Computed values

interstitial H in amorphous Ga-Zn oxide (Ga:Zn = 1:5) | HSE06 (relaxed in HSE06) (remark: a learned potential made the glass; the activation energy is too high, to judge by measurements) | standard deviation across samples of the long-range diffusion barrier starting from the lowest-energy site, charge +1 0.24 eV
interstitial H in amorphous InGaZnO4 of low density (5.24 g/cm³) | DD-PBE0 (remark: a learned potential made the glass; the activation energy is too high, to judge by measurements) | standard deviation across samples of the long-range diffusion barrier starting from the lowest-energy site, charge +1 0.14 eV
interstitial H in non-crystalline In-Sn oxide of metal ratio In:Sn = 5:1 | DD-PBE0 (remark: a learned potential made the glass; the activation energy is too high, to judge by measurements on In-Ga-Zn oxides) | standard deviation across samples of the long-range diffusion barrier starting from the lowest-energy site, charge +1 0.08 eV